Simulation summary

When Na2ZrO3 (space group Cmmm) is calculated with MVS (remark: doubtful), the hole effective mass (harmonic mean over directions) is 1.399 m₀.
We ran PET-OMAD-S+D3(BJ) (machine-learned potential) on KAsS$_{2}$ (space group #164) and found that its mean atomic volume is 21.7 Å^3/atom.
We ran HISS+SOC on Li2ZrCl6 (space group R-3) and found that its computed E$_{g}$ (direct) is 5.737 eV.
We ran DFT (PBEsol) on ScZr$_{2}$N$_{2}$ (space group #71) and found that its computed VBM–CBM gap is 0.00 eV.